Computed values

monoclinic CoVRhSe$_4$ (Cm) by r2SCAN => mean distance d$_{avg}$ of the 9 nearest atoms from the V site 2.696 angstrom